{"formula": "LaRuIn5", "sg": "P4/mmm, no. 123", "case": "point defect v_Ru^{0}, simulation box of 28 atoms", "xc": "PBEsol", "DOS near EF (about ±0.4 eV) [states/eV per atom]": 0.428}
{"formula": "Hf4InGa", "sg": "P4/mcc, no. 124", "case": "point defect v_Hf^{0}, simulation box of 24 atoms", "xc": "r2SCAN+SOC", "DOS near EF (about ±0.4 eV) [states/eV per atom]": 0.830}
{"formula": "PtPd4Ni4", "sg": "I4/mmm", "case": "Au substituting for Ni, 1 in 12", "xc": "r2SCAN+rVV10", "DOS near EF (about ±0.4 eV) [states/eV per atom]": 0.914, "DOS spin polarization near EF [%]": -66.98, "total magnetization of the cell [Bohr magnetons]": 15.69, "highest spin moment of any atom [Bohr magnetons]": 1.079}
{"formula": "HfPd2Te6", "sg": "P-3m1, no. 164", "case": "point defect Se_Te (site 2 of 3), substitution level 1/24", "xc": "optB88-vdW", "DOS near EF (about ±0.4 eV) [states/eV per atom]": 0.467}
{"formula": "CoNi3Pt4Se16", "sg": "P1", "xc": "r2SCAN+rVV10", "DOS near EF (about ±0.4 eV) [states/eV per atom]": 0.301, "E_mix (ref. CoPtSe4 and NiPtSe4, both P1) [meV atom⁻¹]": -6.471}
{"formula": "Sn5Ge11", "sg": "P1", "case": "neutral Sn vacancy (site 1 of 5), 48-atom cell", "xc": "PBEsol", "DOS near EF (about ±0.4 eV) [states/eV per atom]": 0.173}
{"formula": "Mg2Hf2Pt3", "sg": "Cm, no. 8", "xc": "TASK", "DOS near EF (about ±0.4 eV) [states/eV per atom]": 0.214}
{"formula": "HfRhSn", "sg": "P-62c", "xc": "PBEsol", "DOS near EF (about ±0.4 eV) [states/eV per atom]": 0.364}
{"formula": "ZrNb3N4", "sg": "P-6m2, no. 187", "case": "point defect v_N^{0} (next to 6 Nb), simulation box of 32 atoms", "xc": "r²SCAN", "DOS near EF (about ±0.4 eV) [states/eV per atom]": 0.357}
{"formula": "Fe3Ge", "sg": "Pm-3m", "case": "Bi substituting for Fe, 16.7% Bi", "xc": "PBEsol", "DOS near EF (about ±0.4 eV) [states/eV per atom]": 0.974, "DOS spin polarization near EF [%]": 16.08, "total magnetization of the cell [Bohr magnetons]": 5.19, "highest spin moment of any atom [Bohr magnetons]": 2.710}
{"formula": "MgNb3O8", "sg": "Cm, no. 8", "xc": "vdW-DF-C09", "DOS near EF (about ±0.4 eV) [states/eV per atom]": 0.242}
{"formula": "Ba3Pd7In2", "sg": "C2/m, no. 12", "xc": "r2SCAN+SOC", "DOS near EF (about ±0.4 eV) [states/eV per atom]": 0.419}
{"formula": "ZrRhGa", "sg": "P-62m", "case": "Sc substituting for Zr, 11.1% Sc", "xc": "r²SCAN", "remark": "doubtful: the cells may differ in a second way, such as a distortion that only some of them made, so their differences needn't come from the stated change", "DOS near EF (about ±0.4 eV) [states/eV per atom]": 0.531}
{"formula": "Pt3ZrTeSe7", "sg": "P3m1, no. 156", "case": "point defect S_Se (site 7 of 7), substitution level 1/21", "xc": "HSE06+D3(BJ)", "remark": "doubtful: the average over energy may be far from the value at the Fermi level itself, and can even change the other way", "DOS near EF (about ±0.4 eV) [states/eV per atom]": 0.181}
{"formula": "Y6CSe5", "sg": "C2/m, no. 12", "xc": "OFR2", "DOS near EF (about ±0.4 eV) [states/eV per atom]": 0.415}
{"formula": "ZrV7C4S4", "sg": "C2/m, no. 12", "case": "two dopants in close proximity", "xc": "OFR2", "DOS near EF (about ±0.4 eV) [states/eV per atom]": 0.676}